Computed values

PET-MAD-S 1.6 (machine-learned potential) run on Ca3Lu3As2PS3 [Cm] finished: G_VRH = 49.05 GPa, VRH Young's modulus = 118.8 GPa, Poisson's ratio νH in the Hill approximation = 0.210, longitudinal sound velocity vl (polycrystalline) = 4.896 km/s, transverse elastic wave velocity in the polycrystal = 2.965 km/s, ΘD (elastic) = 343.7 K
r²SCAN run on Pd4AuNiSn4 intermetallic [Pm, No. 6] finished: G_VRH = 31.63 GPa, VRH Young's modulus = 87.34 GPa, Poisson's ratio νH in the Hill approximation = 0.381, longitudinal sound velocity vl (polycrystalline) = 3.998 km/s, transverse elastic wave velocity in the polycrystal = 1.754 km/s, ΘD (elastic) = 222.2 K
PET-OMat-S (machine-learned potential) run on scandium iron carbide (Sc2FeC2) [C2/m, No. 12] finished: G_VRH = 64.03 GPa, VRH Young's modulus = 165.0 GPa, Poisson's ratio νH in the Hill approximation = 0.288, longitudinal sound velocity vl (polycrystalline) = 7.062 km/s, transverse elastic wave velocity in the polycrystal = 3.850 km/s, ΘD (elastic) = 543.0 K
PET-OMat-S (machine-learned potential) run on YPdSi [P63/mmc] finished: G_VRH = 31.58 GPa, VRH Young's modulus = 84.78 GPa, single-crystal elastic constant C11 = 175.8 GPa, single-crystal elastic constant C12 = 104.5 GPa, single-crystal elastic constant C13 = 77.89 GPa, single-crystal elastic constant C33 = 74.36 GPa
PET-MAD-S 1.6+D3(BJ) (machine-learned potential) run on RaSrSTe [R3m, No. 160], in the unit cell of BaSrSTe finished: G_VRH = 19.38 GPa, VRH Young's modulus = 51.30 GPa, single-crystal elastic constant C11 = 71.19 GPa, single-crystal elastic constant C12 = 31.16 GPa, single-crystal elastic constant C13 = 42.18 GPa, single-crystal elastic constant C33 = 62.74 GPa
PET-MAD-S 1.6 (machine-learned potential) run on zirconium zinc phosphide (Zr3ZnP) [Cmcm, No. 63] (remark: doubtful: it relaxed to a cell whose proportions differ from the given one's by over 8%) finished: G_VRH = 50.38 GPa, VRH Young's modulus = 132.0 GPa, Poisson's ratio νH in the Hill approximation = 0.310, longitudinal sound velocity vl (polycrystalline) = 5.462 km/s, transverse elastic wave velocity in the polycrystal = 2.866 km/s, ΘD (elastic) = 351.4 K
PET-OMat-S (machine-learned potential) run on zirconium platinum arsenide (Zr3Pt4As4) [I-42m, No. 121] finished: G_VRH = 33.89 GPa, VRH Young's modulus = 91.92 GPa, single-crystal elastic constant C11 = 143.0 GPa, single-crystal elastic constant C12 = 97.35 GPa, single-crystal elastic constant C13 = 87.08 GPa, single-crystal elastic constant C33 = 132.7 GPa
MACE-MPA-0 (machine-learned potential) run on Ge8S5SeTe2 [P2/m, No. 10] finished: G_VRH = 31.00 GPa, VRH Young's modulus = 77.38 GPa, Poisson's ratio νH in the Hill approximation = 0.248, longitudinal sound velocity vl (polycrystalline) = 4.290 km/s, transverse elastic wave velocity in the polycrystal = 2.483 km/s, ΘD (elastic) = 292.0 K